DFT results

- Ba2Sc8Ni7Sb8S2 (P-4m2): DFT (r2SCAN) shear modulus 52 GPa, Young's modulus 128 GPa
- PbCd3Si2O9 (No. 14): DFT (r2SCAN) shear modulus 53 GPa, Young's modulus 139 GPa
- lithium orthotitanate (Li4TiO4) (No. 63): r²SCAN+rVV10 shear modulus 46 GPa, Young's modulus 117 GPa
- VTc2Ge (No. 225): r²SCAN+rVV10 shear modulus 115 GPa, Young's modulus 303 GPa
- YNb3O6 (P-62m): DFT (r2SCAN) shear modulus 102 GPa, Young's modulus 256 GPa
- Ga4Al2SbAs5 (No. 156): r²SCAN+rVV10 shear modulus 43 GPa, Young's modulus 108 GPa
- Cs6GaSb3 (P21/m): r²SCAN+rVV10 shear modulus 9 GPa, Young's modulus 23 GPa
- Ba2CuWO6 (I4/mmm): DFT (r2SCAN) shear modulus 64 GPa, Young's modulus 165 GPa
- TaSiAs (No. 129): r²SCAN+rVV10 shear modulus 112 GPa, Young's modulus 278 GPa
- strontium ferrate(VI) (SrFeO4) (No. 14): r²SCAN+U shear modulus 27 GPa, Young's modulus 72 GPa
- ScTi4N4 (No. 13): DFT (r2SCAN) shear modulus 142 GPa, Young's modulus 350 GPa
- GdAl23TiGe5O48 (No. 1): DFT (r2SCAN) shear modulus 102 GPa, Young's modulus 259 GPa